DFT results

- AgCuHgF₆ in #102: hybrid DFT (HSE06) computed smallest direct gap 0.79 eV, computed energy gap including spin-orbit interaction 0.76 eV